## HfSiO4 (I41/amd), La on Hf's site next to a vacancy of O, charge +2, spin 1/2, about C1 symmetry, nucleus: Hf with 8 O at 2.04 to 2.29 Å, 2.1 Å from the atom with the most spin
DFT-HSE06 results
remark: the defect's images may have set the spin's place; the isotropic part lacks core polarization
principal ¹⁷⁷Hf hyperfine value (smallest in size): -17.0 MHz
principal ¹⁷⁷Hf hyperfine value (middle in size): -17.9 MHz
principal ¹⁷⁷Hf hyperfine value (largest in size): -19.3 MHz

## cubic BaSnO3 (Pm-3m), cubic perovskite, uniaxial tension along [100], lateral stresses relaxed
RPBE results
remark: past the first instability in r2SCAN
true tensile stress (at 22.5% tensile strain): 14.8 GPa
true tensile stress (at 25% tensile strain): 14.7 GPa
true tensile stress (at 27.5% tensile strain): 14.4 GPa